DFT (r2SCAN) run on Na2CdPb [F-43m], neutral Pb-on-Cd antisite, 32-atom cell finished: average outward displacement of the defect's nearest neighbors = 0.089 angstrom, maximum host-atom displacement Δr_max = 0.126 angstrom
DFT (PBEsol) run on MgZnSn2O6 [R3], neutral O-site vacancy (site 1 of 2), 40-atom cell finished: average outward displacement of the defect's nearest neighbors = 0.026 angstrom, maximum host-atom displacement Δr_max = 0.260 angstrom
rev-vdW-DF2 run on W3MoSe7Te [P3m1], neutral Se-site vacancy (site 6 of 7), 36-atom cell finished: average outward displacement of the defect's nearest neighbors = -0.006 angstrom, maximum host-atom displacement Δr_max = 0.073 angstrom
DFT (PBEsol) run on InAlS3 [P63/mmc], neutral S-site vacancy (4-fold site), 30-atom cell finished: average outward displacement of the defect's nearest neighbors = 0.019 angstrom, maximum host-atom displacement Δr_max = 0.988 angstrom
DFT (PBE) run on CdZnSeTe [R3m], neutral Cd vacancy, 28-atom cell finished: average outward displacement of the defect's nearest neighbors = -0.174 angstrom, maximum host-atom displacement Δr_max = 0.189 angstrom
DFT (PBEsol) run on TaWMoP3 [P3m1], neutral Ta-site vacancy, 24-atom cell finished: average outward displacement of the defect's nearest neighbors = -0.057 angstrom, maximum host-atom displacement Δr_max = 0.073 angstrom
DFT (r2SCAN) run on Hg3ZnSe2Te2 [P1], neutral Te-on-Zn antisite, 32-atom cell finished: average outward displacement of the defect's nearest neighbors = 0.252 angstrom, maximum host-atom displacement Δr_max = 0.673 angstrom
DFT (PBEsol) run on InGaPSb [R3m], neutral Sb-site vacancy (next to 1 Ga and 3 In), 32-atom cell finished: average outward displacement of the defect's nearest neighbors = -0.263 angstrom, maximum host-atom displacement Δr_max = 0.496 angstrom
DFT (PBEsol) run on AlAs [Cmc21], neutral Al vacancy, under -1% of biaxial strain in the (10-10) plane, 32-atom cell finished: average outward displacement of the defect's nearest neighbors = -0.283 angstrom, maximum host-atom displacement Δr_max = 0.299 angstrom
DFT (PBEsol) run on CoNiSi4 [Pmmn], neutral Si-on-Ni antisite, 24-atom cell finished: average outward displacement of the defect's nearest neighbors = 0.092 angstrom, maximum host-atom displacement Δr_max = 0.097 angstrom
DFT (LDA) run on Pb2AlNbO6 [P4/mmm], neutral Pb-on-Al antisite, 40-atom cell finished: average outward displacement of the defect's nearest neighbors = 0.140 angstrom, maximum host-atom displacement Δr_max = 0.156 angstrom
DFT (r2SCAN) run on Al5P2As2Sb [Imm2], neutral P vacancy (site 2 of 2), 30-atom cell finished: average outward displacement of the defect's nearest neighbors = -0.150 angstrom, maximum host-atom displacement Δr_max = 0.223 angstrom
DFT (LDA) run on ZrTi3O8 [Cmmm], neutral Zr-on-Ti antisite (site 1 of 2), 48-atom cell finished: average outward displacement of the defect's nearest neighbors = 0.105 angstrom, maximum host-atom displacement Δr_max = 0.128 angstrom
DFT (PBE) run on spinel cadmium aluminum oxide [Fd-3m], neutral Al-site vacancy, 28-atom cell finished: average outward displacement of the defect's nearest neighbors = 0.271 angstrom, maximum host-atom displacement Δr_max = 0.336 angstrom
PBE+D3(BJ) run on InGa7Se8 [P1], neutral Ga-site vacancy (site 4 of 7), 32-atom cell finished: average outward displacement of the defect's nearest neighbors = -0.286 angstrom, maximum host-atom displacement Δr_max = 1.303 angstrom
DFT (r2SCAN) run on RbZn4As3 [P4/mmm], neutral Rb vacancy, 32-atom cell finished: average outward displacement of the defect's nearest neighbors = -0.008 angstrom, maximum host-atom displacement Δr_max = 0.081 angstrom
DFT (PBEsol) run on Ge3Si3N8 [Pm], neutral Ge-on-Si antisite (site 1 of 3), 28-atom cell finished: average outward displacement of the defect's nearest neighbors = 0.075 angstrom, maximum host-atom displacement Δr_max = 0.082 angstrom
r2SCAN+D3(BJ) run on W2Mo2S5Se3 [P3m1], neutral S-site vacancy (site 4 of 5), 36-atom cell finished: average outward displacement of the defect's nearest neighbors = -0.047 angstrom, maximum host-atom displacement Δr_max = 0.048 angstrom
PBE+D3(BJ) run on 2H-MoSSe [P63mc], neutral Se vacancy, under +1.5% of biaxial strain in the (0001) plane, 24-atom cell finished: average outward displacement of the defect's nearest neighbors = -0.036 angstrom, maximum host-atom displacement Δr_max = 0.044 angstrom
DFT (r2SCAN) run on Si4GeC3 [P-43m], neutral Si-site vacancy, 32-atom cell finished: average outward displacement of the defect's nearest neighbors = -0.427 angstrom, maximum host-atom displacement Δr_max = 1.726 angstrom
DFT (PBEsol) run on Be3Ga [P-6m2], neutral Be-on-Ga antisite, 48-atom cell finished: average outward displacement of the defect's nearest neighbors = -0.070 angstrom, maximum host-atom displacement Δr_max = 0.070 angstrom
DFT (r2SCAN) run on Cd5Hg2ZnSe8 [P1], neutral Cd-site vacancy (site 2 of 5), 32-atom cell finished: average outward displacement of the defect's nearest neighbors = -0.189 angstrom, maximum host-atom displacement Δr_max = 0.218 angstrom
DFT (r2SCAN) run on In2BP2As [I-4m2], neutral As-on-B antisite, 30-atom cell finished: average outward displacement of the defect's nearest neighbors = 0.463 angstrom, maximum host-atom displacement Δr_max = 0.475 angstrom
DFT (r2SCAN) run on SnSi4C3Ge2 [P3m1], neutral Si-on-Ge antisite (3-fold site), 30-atom cell finished: average outward displacement of the defect's nearest neighbors = -0.025 angstrom, maximum host-atom displacement Δr_max = 0.035 angstrom
DFT (PBEsol) run on NiBi2SnO6 [R3], neutral Bi vacancy (site 2 of 2), 30-atom cell finished: average outward displacement of the defect's nearest neighbors = 0.216 angstrom, maximum host-atom displacement Δr_max = 0.408 angstrom
PBE+D3(BJ) run on Ga8Te3Se3S2 [Pm], neutral Te-site vacancy (site 2 of 3), 32-atom cell finished: average outward displacement of the defect's nearest neighbors = -0.108 angstrom, maximum host-atom displacement Δr_max = 0.689 angstrom
DFT (r2SCAN) run on NaLiNb2O6 [R3], neutral O-site vacancy (4-fold site), 40-atom cell finished: average outward displacement of the defect's nearest neighbors = 0.029 angstrom, maximum host-atom displacement Δr_max = 0.143 angstrom
DFT (PBEsol) run on lithium nitridoferrate(III) (Li3FeN2) [C2/c], neutral Li-on-Fe antisite, 24-atom cell finished: average outward displacement of the defect's nearest neighbors = 0.089 angstrom, maximum host-atom displacement Δr_max = 0.117 angstrom
DFT (PBEsol) run on TiRuIrAl [Cmm2], neutral Ir-on-Ru antisite, under +3.6% of biaxial strain in the (110) plane, 32-atom cell finished: average outward displacement of the defect's nearest neighbors = 0.018 angstrom, maximum host-atom displacement Δr_max = 0.022 angstrom
r2SCAN+D3(BJ) run on demicheleite-(Br) (bismuth thiobromide) [Pnma], neutral S-site vacancy, 24-atom cell finished: average outward displacement of the defect's nearest neighbors = -0.178 angstrom, maximum host-atom displacement Δr_max = 0.464 angstrom
DFT (PBE) run on HfVH4 [R-3m], neutral H vacancy (10-fold site), 24-atom cell finished: average outward displacement of the defect's nearest neighbors = -0.022 angstrom, maximum host-atom displacement Δr_max = 0.057 angstrom
DFT (PBE) run on Hf3Zr3CN5 [Cm], neutral Hf-site vacancy (site 1 of 3), 36-atom cell finished: average outward displacement of the defect's nearest neighbors = 0.121 angstrom, maximum host-atom displacement Δr_max = 0.143 angstrom